Calculations on the (110) facet of Y2NiZn in P4/mmm (film thickness 4.8 Å) with r2SCAN meta-GGA yield a mean distance to the nearest neighbour of 2.690 Å, a distance between the film's outermost nuclei of 2.569 Å and a shortest distance between two atoms of 2.603 Å.
With r2SCAN meta-GGA, we obtain for the (001) facet of V2WSi6 in C222 (film thickness 12.7 Å) a mean distance to the nearest neighbour of 2.493 Å, a distance between the film's outermost nuclei of 10.82 Å and a shortest distance between two atoms of 2.446 Å.
Calculations on the (110) facet of Ge3Se4 in C2/m (film thickness 14.3 Å) with GGA-PBEsol yield a mean distance to the nearest neighbour of 2.486 Å, a distance between the film's outermost nuclei of 13.29 Å and a shortest distance between two atoms of 2.396 Å.
Calculations on the (110) facet of Y2RhPd in Fm-3m (film thickness 9.7 Å) with r2SCAN meta-GGA yield a mean distance to the nearest neighbour of 2.854 Å, a distance between the film's outermost nuclei of 7.401 Å and a shortest distance between two atoms of 2.763 Å.
With r2SCAN meta-GGA, we obtain for the (11-20) surface of Mg2Zn3STe4 in R3m (4.3 Å film) a mean distance to the nearest neighbour of 2.509 Å, a distance between the film's outermost nuclei of 2.974 Å and a shortest distance between two atoms of 2.360 Å.
With r2SCAN meta-GGA, we obtain for the (100) surface of Sr2Pt2Pd2P3 in I-4m2 (6.3 Å film) a mean distance to the nearest neighbour of 2.514 Å, a distance between the film's outermost nuclei of 4.628 Å and a shortest distance between two atoms of 2.253 Å.
With HSE06 hybrid DFT, we obtain for the (010) facet of CuPdBiSe3 in P2_12_12_1 (film thickness 7.9 Å) a mean distance to the nearest neighbour of 2.449 Å, a distance between the film's outermost nuclei of 6.658 Å and a shortest distance between two atoms of 2.355 Å.
Calculations on a (001)-cut slab of Ba2CoN2 (ca. 13 Å thick, in the ordered crystal's own setting, outermost N sites occupied by C) with GGA-PBEsol yield a mean distance to the nearest neighbour of 2.148 Å, a height between the outermost atoms of 10.16 Å and a distance from a replaced site to the nearest atom of the rest of the film of 1.674 Å.
With r2SCAN meta-GGA, we obtain for the (110) facet of AgIn4 in I4/mmm (film thickness 7.0 Å) a mean distance to the nearest neighbour of 3.038 Å, a distance between the film's outermost nuclei of 5.047 Å and a shortest distance between two atoms of 2.857 Å.
With GGA-PBEsol, we obtain for a (100) film of YPd2Ga (about 7 Å thick, with Al for the outermost Ga) a mean distance to the nearest neighbour of 2.601 Å, a height between the outermost atoms of 6.038 Å and a distance from a replaced site to the nearest atom of the rest of the film of 2.533 Å.
Calculations on a (11-20)-cut slab of BaRhCu2 (ca. 8 Å thick, in the ordered crystal's own setting, outermost Cu sites occupied by Pd) with GGA-PBEsol yield a mean distance to the nearest neighbour of 2.609 Å, a height between the outermost atoms of 6.753 Å and a distance from a replaced site to the nearest atom of the rest of the film of 2.512 Å.
Calculations on a (11-20)-cut slab of Ba2PdGe (ca. 9 Å thick, in the ordered crystal's own setting, outermost Pd sites occupied by Ni) with GGA-PBEsol yield a mean distance to the nearest neighbour of 2.748 Å, a height between the outermost atoms of 6.736 Å and a distance from a replaced site to the nearest atom of the rest of the film of 2.330 Å.
With GGA-PBEsol, we obtain for a (010) film of Zr3Pt3ZnAl2 (about 12 Å thick ({10-10} on the underlying hexagonal axes), with Cu for the outermost Pt) a mean distance to the nearest neighbour of 2.612 Å, a height between the outermost atoms of 10.45 Å and a distance from a replaced site to the nearest atom of the rest of the film of 2.569 Å.
With GGA-PBEsol, we obtain for a (10-10) film of LiTl2TiCl6 (about 12 Å thick (on the ordered crystal's own axes), with I for the outermost Cl) a mean distance to the nearest neighbour of 2.593 Å, a height between the outermost atoms of 10.78 Å and a distance from a replaced site to the nearest atom of the rest of the film of 2.780 Å.
Calculations on the (100) facet of alpha-V2O5 (film thickness 8.8 Å) with r2SCAN meta-GGA yield a mean distance to the nearest neighbour of 1.678 Å, a distance between the film's outermost nuclei of 7.811 Å and a shortest distance between two atoms of 1.572 Å.
With r2SCAN meta-GGA, we obtain for the (100) facet of LaIrAl3 in I4mm (film thickness 10.7 Å) a mean distance to the nearest neighbour of 2.608 Å, a distance between the film's outermost nuclei of 8.955 Å and a shortest distance between two atoms of 2.420 Å.
Calculations on the (100) facet of SrSbO2Cl in Cmcm (film thickness 5.6 Å) with HSE06 hybrid DFT yield a mean distance to the nearest neighbour of 2.303 Å, a distance between the film's outermost nuclei of 9.349 Å and a shortest distance between two atoms of 1.960 Å.
Calculations on a (10-10) film of RuCoCu (about 9 Å thick, with Ni for the outermost Cu) with GGA-PBEsol yield a mean distance to the nearest neighbour of 2.434 Å, a height between the outermost atoms of 7.807 Å and a distance from a replaced site to the nearest atom of the rest of the film of 2.450 Å.
Calculations on the (11-20) facet of InGa2B2Sb5 in R3m (film thickness 8.2 Å) with r2SCAN meta-GGA yield a mean distance to the nearest neighbour of 2.431 Å, a distance between the film's outermost nuclei of 7.534 Å and a shortest distance between two atoms of 2.246 Å.
Calculations on the (101) facet of Sc4Zr5 in I4/mmm (film thickness 8.1 Å) with r2SCAN meta-GGA yield a mean distance to the nearest neighbour of 3.011 Å, a distance between the film's outermost nuclei of 6.640 Å and a shortest distance between two atoms of 2.813 Å.
Calculations on the (010) surface of In4GaTe3Se2 in R3m (8.4 Å film) with GGA-PBEsol yield a mean distance to the nearest neighbour of 2.761 Å, a distance between the film's outermost nuclei of 7.064 Å and a shortest distance between two atoms of 2.449 Å.
Calculations on the (101) surface of Pt2Ni3 in I4/mmm (10.6 Å film) with r2SCAN meta-GGA yield a mean distance to the nearest neighbour of 2.437 Å, a distance between the film's outermost nuclei of 9.623 Å and a shortest distance between two atoms of 2.343 Å.
Calculations on the (101) facet of α-ThCl4 (film thickness 11.5 Å) with HSE06 hybrid DFT yield a mean distance to the nearest neighbour of 2.718 Å, a distance between the film's outermost nuclei of 12.04 Å and a shortest distance between two atoms of 2.538 Å.
With r2SCAN meta-GGA, we obtain for the (001) surface of Nb2Ru in I4/mmm (14.4 Å film) a mean distance to the nearest neighbour of 2.718 Å, a distance between the film's outermost nuclei of 12.62 Å and a shortest distance between two atoms of 2.672 Å.
Calculations on the (11-20) surface of ScPtNiGa in P63mc (10.4 Å film) with r2SCAN meta-GGA yield a mean distance to the nearest neighbour of 2.528 Å, a distance between the film's outermost nuclei of 8.339 Å and a shortest distance between two atoms of 2.421 Å.
With HSE06 hybrid DFT, we obtain for the (001) facet of Pb2SeO4F2 in C2/c (film thickness 8.3 Å) a mean distance to the nearest neighbour of 1.950 Å, a distance between the film's outermost nuclei of 6.693 Å and a shortest distance between two atoms of 1.633 Å.
Calculations on the (100) facet of Co2ZrGe2 in I4/mmm (film thickness 3.8 Å) with r2SCAN meta-GGA yield a mean distance to the nearest neighbour of 2.307 Å, a distance between the film's outermost nuclei of 2.926 Å and a shortest distance between two atoms of 2.270 Å.
With r2SCAN meta-GGA, we obtain for the (001) surface of IrCo6Ni5 in Immm (5.2 Å film) a mean distance to the nearest neighbour of 2.451 Å, a distance between the film's outermost nuclei of 3.479 Å and a shortest distance between two atoms of 2.426 Å.
Calculations on the (110) facet of FeAuSb4 in P2/m (film thickness 12.5 Å) with r2SCAN meta-GGA yield a mean distance to the nearest neighbour of 2.512 Å, a distance between the film's outermost nuclei of 10.28 Å and a shortest distance between two atoms of 2.404 Å.
Calculations on the (11-20) facet of YInSnBr6 in P312 (film thickness 3.7 Å) with GGA-PBEsol yield a mean distance to the nearest neighbour of 2.703 Å, a distance between the film's outermost nuclei of 3.308 Å and a shortest distance between two atoms of 2.627 Å.
Calculations on the (100) surface of SrRu2Ge2 in I4/mmm (6.4 Å film) with r2SCAN meta-GGA yield a mean distance to the nearest neighbour of 2.591 Å, a distance between the film's outermost nuclei of 4.508 Å and a shortest distance between two atoms of 2.383 Å.
With HSE06 hybrid DFT, we obtain for the (11-20) facet of CdGa2HfO6 in P-3m1 (film thickness 5.1 Å) a mean distance to the nearest neighbour of 1.892 Å, a distance between the film's outermost nuclei of 4.051 Å and a shortest distance between two atoms of 1.772 Å.